DFT results

| Compound | Space group | System | Theory | Remark | Result |
|---|---|---|---|---|---|
| FeMn4Ni4Pt | P4mm | under biaxial strain of -0.8% in the (001) plane | PBEsol+DMFT | - | largest paramagnetic-state d-shell local moment at long times 3.558 Bohr magnetons; instantaneous d-shell moment (maximum over sites) 3.710 Bohr magnetons |
| double perovskite Ba2FeMoO6 | Fm-3m | -0.8% biaxial strain in the (110) plane | PBEsol+DMFT | - | largest paramagnetic-state d-shell local moment at long times 4.735 Bohr magnetons; instantaneous d-shell moment (maximum over sites) 4.761 Bohr magnetons |
| Al2Fe3Ti | P4/mmm | under biaxial strain of -1.2% in the (001) plane | PBEsol+DMFT | - | largest paramagnetic-state d-shell local moment at long times 0.766 Bohr magnetons; instantaneous d-shell moment (maximum over sites) 1.791 Bohr magnetons; mass enhancement factor 1.683 |
| N3Sc2Ti | P-3m1 | keeping the Sc2HfN3 lattice | PBEsol+DMFT | - | largest paramagnetic-state d-shell local moment at long times 0.073 Bohr magnetons; instantaneous d-shell moment (maximum over sites) 1.372 Bohr magnetons; mass enhancement factor 1.145 |
| PtRu | P4/mmm | - | PBEsol+DMFT | - | largest paramagnetic-state d-shell local moment at long times 0.231 Bohr magnetons; instantaneous d-shell moment (maximum over sites) 1.607 Bohr magnetons; mass enhancement factor 1.190 |
| OSeTi | P31 | keeping the GeSeO lattice | PBEsol+DMFT | - | largest paramagnetic-state d-shell local moment at long times 0.036 Bohr magnetons; instantaneous d-shell moment (maximum over sites) 1.325 Bohr magnetons |
| LaVMnP2 | I-4m2 | on the lattice of SrVMnP2 | PBEsol+DMFT | - | largest paramagnetic-state d-shell local moment at long times 1.729 Bohr magnetons; instantaneous d-shell moment (maximum over sites) 2.524 Bohr magnetons; mass enhancement factor 2.683 |
| L12 FePt3 | Pm-3m | under biaxial strain of -0.8% in the (001) plane | PBEsol+DMFT | not the ground state | largest paramagnetic-state d-shell local moment at long times 2.845 Bohr magnetons; instantaneous d-shell moment (maximum over sites) 2.997 Bohr magnetons |
| Fe2OSb | Imma | - | PBEsol+DMFT | - | largest paramagnetic-state d-shell local moment at long times 2.208 Bohr magnetons; instantaneous d-shell moment (maximum over sites) 2.576 Bohr magnetons |
| HfCr2N | Cm | - | PBEsol+DMFT | - | largest paramagnetic-state d-shell local moment at long times 3.082 Bohr magnetons; instantaneous d-shell moment (maximum over sites) 3.465 Bohr magnetons |
| MoPd9Ta2 | P4/mmm | under biaxial strain of +1.2% in the (001) plane | PBEsol+DMFT | - | largest paramagnetic-state d-shell local moment at long times 3.171 Bohr magnetons; instantaneous d-shell moment (maximum over sites) 3.440 Bohr magnetons |
| Fe6Ge6Mn | P6/mmm | -2% axial strain in the [11-20] direction | PBEsol+DMFT | - | largest paramagnetic-state d-shell local moment at long times 3.624 Bohr magnetons; instantaneous d-shell moment (maximum over sites) 3.752 Bohr magnetons |
| CCrNTi3 | Amm2 | - | PBEsol+DMFT | - | largest paramagnetic-state d-shell local moment at long times 0.503 Bohr magnetons; instantaneous d-shell moment (maximum over sites) 2.027 Bohr magnetons; mass enhancement factor 1.433 |
| La2PdZnSb2O2 | P-4m2 | on the lattice of La2PdZnAs2O2 | PBEsol+DMFT | - | largest paramagnetic-state d-shell local moment at long times 0.021 Bohr magnetons; instantaneous d-shell moment (maximum over sites) 0.687 Bohr magnetons; mass enhancement factor 1.010 |
| WIrCo2 | Cmcm | +0.8% biaxial strain in the (010) plane | PBEsol+DMFT | - | largest paramagnetic-state d-shell local moment at long times 0.263 Bohr magnetons; instantaneous d-shell moment (maximum over sites) 1.471 Bohr magnetons; mass enhancement factor 1.442 |
| Hf7Mo | I4/mmm | - | PBEsol+DMFT | - | largest paramagnetic-state d-shell local moment at long times 0.125 Bohr magnetons; instantaneous d-shell moment (maximum over sites) 1.751 Bohr magnetons; mass enhancement factor 1.014 |